DFT results

With hybrid DFT (HSE06), we obtain for GdPaO4 [R-3m] a calculated band gap of 4.99 eV.
With r2SCAN+U+rVV10, we obtain for K2Co(CO3)2·4H2O [P21/c] a gap slope with pressure of 21.4 meV/GPa, a calculated gap slope with log volume of -0.63 eV, a calculated least direct gap slope with log volume of 0.51 eV, a log moment slope with log volume of -0.01 and a hydrostatic bulk modulus of 29.4 GPa.
Calculations on RbSnH [P21/m, No. 11] with r2SCAN+rVV10 yield a nearest neighbours (Sn–H) of 1.81 Å and a nearest neighbours (Rb–H) of 2.80 Å.
Calculations on C12H10BrNO [P-1, No. 2] with hybrid DFT (HSE06) yield a calculated least direct gap of 3.64 eV and a calculated band gap with spin-orbit coupling of 3.49 eV.